Simulation summary

DFT (PBEsol) predicts that randomly placed Cu atoms on Ru sites in Ru [P63/mmc] (12.0 per 100 lattice sites) has a mass density of 12.3 g/cm3 and a volume change relative to the perfect crystal with the same number of lattice sites (uncertainty at least 0.5 percentage points) of -1.3 %.